## BaMg2P2 in P-3m1, at T = 300 K
r2SCAN+rVV10 results
cubic-to-harmonic force ratio in percent at classical thermal displacements: 18
percentage contribution of four-phonon processes to the scattering of heat-carrying phonons: 4
off-diagonal contribution to lattice thermal conductivity in percent: 1

## natroxalate (Na2C2O4), holes
r2SCAN+SOC results
remark: The holes are so heavy that they may hop rather than move in bands, which the calculation assumes
thermopower S with 1e+18 carriers/cm³ at 900 K: 874 uV/K
thermopower S with 1e+19 carriers/cm³ at 900 K: 676 uV/K
thermopower S with 1e+20 carriers/cm³ at 900 K: 477 uV/K
thermopower S with 1e+21 carriers/cm³ at 900 K: 277 uV/K

## BiNi2ScO6 in R3, at 300 K
r2SCAN+U results
lattice thermal conductivity along the a axis within a single 100 nm grain: 5.0 W/(m K)
lattice thermal conductivity along the b axis within a single 100 nm grain: 5.0 W/(m K)
c-axis lattice thermal conductivity of a single 100 nm grain: 5.2 W/(m K)

## Ruddlesden–Popper Cs2SnI2Cl2
DFT-HSE06 results
optical dielectric constant: 3.90
refractive index n: 1.98
double refraction: 0.010
sub-bandgap reflectance: 0.108
electronic dipole polarizability: 34.1 Å³ per formula unit

## Ag2HgGeSeS3 in Cm, holes
HSE06+SOC results
thermopower S with 1e+18 carriers/cm³ at 600 K: 700 uV/K
thermopower S with 1e+19 carriers/cm³ at 600 K: 502 uV/K
thermopower S with 1e+20 carriers/cm³ at 600 K: 309 uV/K
thermopower S with 1e+21 carriers/cm³ at 600 K: 134 uV/K

## Ac2Zr2O7 in Fd-3m, at T = 600 K
DFT-r2SCAN results
κL: 1.7 W/(m K)
phonon thermal conductivity of the isotopically pure crystal: 1.7 W/(m K)
κ_lat (grain size 100 nm): 1.5 W/(m K)
phononic thermal diffusivity: 0.66 mm²/s
CV: 2.58 MJ/(m³ K)
heat-capacity-weighted relative anharmonic linewidth (% of phonon frequency): 7.4

## Mg3SnTe4 in P2/c
r2SCAN+rVV10 results
frequency of the highest phonon mode: 260 1/cm
highest zone-centre LO frequency: 260 1/cm
first moment of the normalized phonon density of states: 116 1/cm
Debye characteristic temperature from the first moment of the phonon spectrum: 223 K
largest gap in the phonon spectrum: 0 1/cm
zero-point energy (ZPE): 21.6 meV per atom

## tetragonal spinel CuRh2O4
DFT-r2SCAN results
calculated VBM–CBM gap: 0.00 eV